First-principles data

an unsupported 8-cation-layer ZrO2 (-101) slab cleaved from the monoclinic P21/c phase (bare) was studied in one-shot HSE06 on r²SCAN+rVV10 orbitals and geometries (remark: not checked against measurements; the k-mesh can miss a band edge), where its χ (bulk CBM, two-surface average) equals 2.09 eV.
Within rev-vdW-DF2, a stepped Ru(10-15) slab with one Ga-for-Ru substitution in its topmost atomic plane (remark: this method missed its lab check on pure metals) is found to have a reaction energy of Ga-for-Ru substitution by GaH3 gas, with 3/2 H2(g) and solid Ru as by-products of -3.42 eV and an impurity segregation energy, E(this site) − E(same site type 3.9 Å deep) of -1.86 eV.
Within optB86b-vdW, Bernal-stacked bilayer BN in the parallel Ab Bc configuration (under a vertical pressure of 1 GPa, sites lettered from the bottom, anions in capitals) (remark: not checked against measurements) is found to have an electrostatic potential step Δφ across the slab (vacuum above minus below) of 170.7 mV, a frequency of the shearing vibration between rigid layers of 40.5 cm-1, an interlayer breathing mode frequency in the rigid-layer approximation of 102.3 cm-1 and a ⟨φ⟩_top − ⟨φ⟩_bottom (layer averages of the electrostatic potential at the atoms) of 165.6 mV.
FE PbTiO3 (tetragonal, P4mm, (001) orientation) between the Ru-terminated faces of two RuAl(001) electrodes shorted together (17 cation planes thick, ending in PbO, CsCl-type RuAl strained to fit the film, abrupt single-domain model, planes counted from the interface that the polarization points away from) was studied in r²SCAN+rVV10 (remark: not checked against measurements; the electrode is strained by up to 8.0%), where its mean Bader charge per cation in cation plane 13 equals 1.42 e, its mean Bader charge per cation in cation plane 14 equals 2.28 e, its mean Bader charge per cation in cation plane 15 equals 1.42 e, its mean Bader charge per cation in cation plane 16 equals 2.28 e and its mean Bader charge per cation in cation plane 17 equals 0.98 e.
Within LDA, Be:Hf0.5Zr0.5O2 in the antipolar Pbca phase, 3.12 cation% Be, with compensating V_O on 1.56% of O sites (stress-free, one quasi-random Zr16Hf15BeO63 cell) (remark: not checked against measurements) is found to have a calculated band gap (counting any defect levels) of 3.89 eV.
Within HSE06, an O atom (bonded to 1 Si at 1.69 Å and 2 Hf at 2.06 to 2.15 Å; 1.9 Å from the defect's centre; 0.2 Å into the monoclinic HfO2 from the interface) at an O vacancy (charge 0; 0.2 Å into the monoclinic HfO2 from the interface) in a stack of interface model of monoclinic HfO2(001) on a-SiO2 (remark: one small model of the interface) is found to have an oxygen partial atomic charge (IAO scheme, ground state) of -0.82 e.
interstitial oxygen in amorphous indium zinc oxide (In:Zn = 1:3) (at a site where it rests at charge 0 as a peroxide ion, with O bonded to Zn at 1.94 Å, Zn at 2.08 Å, Zn at 2.15 Å, and O bonded to Zn at 1.99 Å, Zn at 2.14 Å, Zn at 2.29 Å) was studied in HISS (remark: a learned potential made the glass; not checked against measurements, and a related check on crystals missed; one site in one model; includes a lasting rearrangement of the glass), where its (2-/0) charge transition level below the CBM equals 0.91 eV and its (2-/0) charge transition level above the VBM equals 2.07 eV.
Within optB88-vdW//rev-vdW-DF2, cyclo[C(CH3)CH2CH2CH2CH2CH]* → cyclo[C(CH3)CH2CH2CH2CHCH]* + H* on Mo(110) (remark: the same calculation in rev-vdW-DF2 missed its lab check) is found to have an ETS − EIS, with the adsorbed reactant as initial state of 0.18 eV and an apparent activation energy relative to the gas-phase reactant of -1.25 eV.